DFT results

DFT (PBEsol) gives In₃AlAsSb₃ in Amm2, orthorhombic (remark: without LO-TO splitting) a highest-frequency Γ mode without LO–TO splitting of 311 cm-1. LMBJ predicts that magnesium indium telluride (MgIn₂Te₄) in P4̄2m, tetragonal has a hole effective mass (harmonic mean over directions) of 0.449 mₑ. PET-OMAD-S (machine-learned potential) predicts that intermetallic MgYCu₂ in Fm3̄m, cubic has a shear modulus (VRH average) of 25.12 GPa, a Young's modulus E in the Hill approximation of 67.63 GPa, a single-crystal elastic constant C11 of 102.0 GPa, a single-crystal elastic constant C12 of 58.86 GPa, a single-crystal elastic constant C44 of 27.83 GPa and a ν (Hill average) of 0.346. DFT (PBEsol) gives lanthanum platinum oxide (La₄Pt₃O₈) in I4/mmm, tetragonal a volume per atom of 14.5 Å³ per atom. RS-DDH gives B3 AlAs (applied [001]–[110] shear of +1.5%) a calculated band gap Eg of 2.05 eV. In the lab, unstrained AlAs (cubic, F-43m) shows a band gap of 2.16 eV (indirect). HSE06 hybrid DFT predicts that MgIn₂SeS₃ in P1, triclinic has a calculated band gap Eg of 2.75 eV. r2SCAN meta-GGA gives barium strontium copper oxide (BaSrCu₃O₅) in Amm2, orthorhombic (-3% equibiaxial strain in (001), other strain components zero) (remark: without LO-TO splitting) a highest-frequency Γ mode without LO–TO splitting of 615 cm-1. rVV10 gives TiRe₃S₆Te₂ in P3m1, trigonal (remark: without LO-TO splitting) a highest-frequency Γ mode without LO–TO splitting of 386 cm-1.